Task: estimate the CHGNet 0.3.0+D3(BJ) (machine-learned potential) result for MgPbGe2N4 (Cm, #8) (at 4 gigapascals).
Answer: average volume per atom 12.9 Å³ per atom

Q: What does GFN1-xTB (tight binding) give for Al3P2As (P3m1, #156) (uniaxial [0001] strain of -2.4%)?
A: The average volume per atom is 21.2 Å³ per atom.

Task: estimate the DFT (PBEsol) result for TlScTi2S6 (Pmm2).
Answer: average volume per atom 21.1 Å³ per atom

Q: What does PBE+U give for Li4Fe3O6 (P1, #1)?
A: The average volume per atom is 10.6 Å³ per atom.

Task: estimate the DFT (PBE) result for Bi2RuAlO6 (Pmm2, #25).
Answer: average volume per atom 12.3 Å³ per atom

Task: estimate the GFN1-xTB (tight binding) result for Ge3Si2 (R-3m) (+2.4% biaxial strain in the (0001) plane).
Answer: average volume per atom 24.1 Å³ per atom

Q: What does rev-vdW-DF2 give for InGaSbBr (P3m1, #156)?
A: The average volume per atom is 32.1 Å³ per atom.

Task: estimate the r2SCAN meta-GGA result for In2Ga5As7 (P1, #1).
Answer: average volume per atom 24.3 Å³ per atom

Task: estimate the vdW-DF-cx result for LiRhIn2 (Fm-3m).
Answer: average volume per atom 17.1 Å³ per atom

Q: What does r2SCAN meta-GGA give for Ca2TiNbO6 (P4/mmm, #123)?
A: The average volume per atom is 12.2 Å³ per atom.

Task: estimate the PET-OMAD-S (machine-learned potential) result for BaSnO2 (P4mm).
Answer: average volume per atom 17.9 Å³ per atom

Task: estimate the SCAN result for ScCuMn2S4 (P4/mmm) (remark: doubtful).
Answer: average volume per atom 17.9 Å³ per atom